First-principles data

ZrTi2Pd5 (Imm2) / PBEsol / density of states within about 0.4 eV of the Fermi level 0.717 states/eV per atom / highest zone-centre vibration of the computed cell 258.9 cm⁻¹
La2ZrO5 (Cmcm), neutral La vacancy, 32-atom cell / AM05 / net spin moment of the cell 1 μB / largest spin moment on one atom 0.590 μB
monoclinic In5As2Sb3 (C2/m), neutral In vacancy defect (site 3 of 3), 30-atom simulation cell, with respect to the elemental phases / optPBE-vdW (remark: doubtful: it includes the strain energy of another functional's geometry) / formation energy 0.30 eV
rhombohedral InGa3PAs3(11-20) (R3m), 10.1 Å thick film / HSE06 / surface energy 0.60 J/m²